Simulation summary

A two-dimensional (2D) nanosheet of trigonal Hf4SeS3Te4 in P3m1 (1 monolayer) was studied in DFT-LDA, where its DOS near EF (about ±0.2 eV) equals 0.192 states/eV per atom.

monoclinic Nb5Se2S2(001) in C2/m (20.8 Å slab) was studied in DFT (PBEsol), where its DOS near EF (about ±0.2 eV) equals 0.581 states/eV per atom.

Within r2SCAN meta-GGA, the (010) surface of NbW3 in Cmmm (6.8 Å film) is found to have a DOS near EF (about ±0.2 eV) of 0.947 states/eV per atom.

rhombohedral PtAu(10-10) in R-3m (5.7 Å slab) was studied in r2SCAN meta-GGA, where its DOS near EF (about ±0.2 eV) equals 0.948 states/eV per atom.

Within PBE+D3(BJ), the (10-10) surface of CuBi in P63/mmc (15.0 Å film) is found to have a DOS near EF (about ±0.2 eV) of 0.324 states/eV per atom.

The (010) surface of RuIr5 in C2/m (4.0 Å film) was studied in r2SCAN meta-GGA (remark: doubtful), where its DOS near EF (about ±0.2 eV) equals 1.154 states/eV per atom.

Within r2SCAN meta-GGA, the (010) surface of TiMo in Cmmm (18.4 Å film) is found to have a DOS near EF (about ±0.2 eV) of 1.046 states/eV per atom.

Within WC, orthorhombic Fe2CoPt(001) in Cmcm (4.1 Å slab) is found to have a DOS near EF (about ±0.2 eV) of 0.793 states/eV per atom, a degree of spin polarisation around EF of -51.72 % and a largest local spin magnetic moment μ_spin of 3.131 μB.

The (100) surface of TiVO4 in Cmmm (13.0 Å film) was studied in DFT (PBE), where its DOS near EF (about ±0.2 eV) equals 0.268 states/eV per atom, its degree of spin polarisation around EF equals 99.01 % and its largest local spin magnetic moment μ_spin equals 0.972 μB.

Within DFT (PBE), hexagonal ordered Hf0.25Zr0.75(0001) in P63/mmc (5.1 Å slab) is found to have a DOS near EF (about ±0.2 eV) of 1.684 states/eV per atom.

CsCl-type BeCo(110) (3.6 Å slab) was studied in rSCAN, where its DOS near EF (about ±0.2 eV) equals 0.727 states/eV per atom, its degree of spin polarisation around EF equals -49.12 % and its largest local spin magnetic moment μ_spin equals 1.408 μB.

Within r2SCAN+SOC, monoclinic ordered W0.5Mo0.5(100) in C2/m (13.3 Å slab) is found to have a DOS near EF (about ±0.2 eV) of 0.603 states/eV per atom.

Within DFT (PBE), orthorhombic In5N4As in Imm2 is found to have a DOS near EF (about ±0.2 eV) of 0.098 states/eV per atom.

Within LDA (VWN), D019 Mg0.75Cd0.25(10-11) (11.0 Å slab) (remark: doubtful) is found to have a DOS near EF (about ±0.2 eV) of 0.500 states/eV per atom.

Within DFT (PBE), tetragonal CoAl3(110) in P4/mmm (9.7 Å slab) (remark: doubtful) is found to have a DOS near EF (about ±0.2 eV) of 0.658 states/eV per atom.

Within DFT-LDA, hcp Y in P63/mmc is found to have a DOS near EF (about ±0.2 eV) of 1.895 states/eV per atom.

Within vdW-DF-C09, tetragonal Ba4BiSb in I4mm is found to have a DOS near EF (about ±0.2 eV) of 0.505 states/eV per atom.

Within DFT (PBEsol), a slab model of the (0001) surface of Pb (~12 Å thick, outermost Pb replaced by In) (remark: doubtful) is found to have a DOS near EF (about ±0.2 eV) of 0.689 states/eV per atom.

Within DFT-LDA, trigonal Zn3SiSe in P3m1 is found to have a DOS near EF (about ±0.2 eV) of 0.172 states/eV per atom.

The (001) surface of CoWP in Pnma (10.0 Å film) was studied in DFT (PBEsol) (remark: doubtful: the average over energy may be far from the value at the Fermi level itself, and can even change the other way), where its DOS near EF (about ±0.2 eV) equals 0.638 states/eV per atom.

tetragonal LiFeP in P4/nmm was studied in DFT (PBE), where its DOS near EF (about ±0.2 eV) equals 0.515 states/eV per atom.

Within DFT-LDA, rhombohedral CdSnSeTe in R3m is found to have a DOS near EF (about ±0.2 eV) of 0.200 states/eV per atom and a mean Fermi speed of 5.455 10⁵ m/s.

Within DFT (PBEsol), orthorhombic Ta4V(010) in Fmmm (9.2 Å slab) is found to have a DOS near EF (about ±0.2 eV) of 1.326 states/eV per atom.

hexagonal SiC(10-10) in P63/mmc (4.9 Å slab) was studied in DFT (PBEsol), where its DOS near EF (about ±0.2 eV) equals 0.182 states/eV per atom.